At the G0W0 from r2SCAN, with the vacuum from r2SCAN level, rhombohedral BaZr(BO3)2(01-18) surface [R-3c, rhombohedral] shows a G0W0 ionization potential of 8.03 eV and an electron affinity from one-shot GW of 0.89 eV. According to band alignment in G0W0 (on r2SCAN's bands), rhombohedral Cs2AgAl3F12(0001) surface [R-3m, rhombohedral] (atoms: as cut) has a G0W0 ionization potential of 6.75 eV and an electron affinity from one-shot GW of -1.22 eV. At the band alignment in G0W0 (on r2SCAN's bands) level, a (110)-oriented surface of cassiterite (SnO2) shows a G0W0 ionization potential of 9.63 eV and an electron affinity from one-shot GW of 6.23 eV. As measured, SnO2 (P42/mnm) has an ionisation energy of 8.6 eV and an electron affinity of 4.5 eV. At the band alignment in G0W0 (on r2SCAN's bands) level, the (010) surface of BiNbO4 [Pnna] (remark: about 2.0 eV more on a face of like energy) shows a G0W0 ionization potential of 6.19 eV and a depth of the G0W0 conduction band minimum below the vacuum level at the most stable surface of 1.72 eV. According to band alignment in G0W0 (on r2SCAN's bands), cubic MgS(110) surface [F-43m, cubic] has a G0W0 ionization potential of 8.18 eV, an electron affinity from one-shot GW of 2.57 eV, a G₀W₀ VBO for holes coming from rutile TiO2 of 0.00 eV, a G₀W₀ limiting barrier height for carriers from rutile TiO2 of 0.00 eV and a G0W0 electron injection barrier from rutile TiO2 at the most stable face of 2.22 eV. At the band alignment in G0W0 (on r2SCAN's bands) level, alpha-Al4SiC4(10-10) surface shows a G0W0 ionization potential of 5.47 eV and a depth of the G0W0 conduction band minimum below the vacuum level at the most stable surface of 3.27 eV. According to band alignment in G0W0 (on r2SCAN's bands), orthorhombic Sr2WO5(001) surface [Pnma, orthorhombic] (atoms: as cut) has a G0W0 ionization potential of 4.51 eV and an electron affinity from one-shot GW of -0.41 eV. At the band alignment in G0W0 (on r2SCAN's bands) level, monoclinic Sc2Cl3(001) surface [C2/m, monoclinic] (remark: about 0.9 eV less on a face of like energy) shows a G0W0 ionization potential of 5.15 eV and a depth of the G0W0 conduction band minimum below the vacuum level at the most stable surface of 3.87 eV. According to band alignment in G0W0 (on r2SCAN's bands), monoclinic KBiO2(010) surface [C2/c, monoclinic] has a G0W0 ionization potential of 4.95 eV and a depth of the G0W0 conduction band minimum below the vacuum level at the most stable surface of 1.64 eV. According to band alignment in G0W0 (on r2SCAN's bands), rhombohedral Li3ScO3(10-10) surface [R-3, rhombohedral] (remark: about 1.6 eV more on a face of like energy) has a G0W0 ionization potential of 6.02 eV and an electron affinity from one-shot GW of -1.74 eV. At the band alignment in G0W0 (on r2SCAN's bands) level, orthorhombic Ca2Al2O5(110) surface [Ima2, orthorhombic] (remark: about 2.2 eV more on a face of like energy) shows a G0W0 ionization potential of 5.78 eV and a depth of the G0W0 conduction band minimum below the vacuum level at the most stable surface of -0.64 eV. According to band alignment in G0W0 (on r2SCAN's bands), monoclinic La2GaN3(010) surface [C2/c, monoclinic] (remark: about 1.5 eV more on a face of like energy) has a G0W0 ionization potential of 3.04 eV and a depth of the G0W0 conduction band minimum below the vacuum level at the most stable surface of 0.37 eV.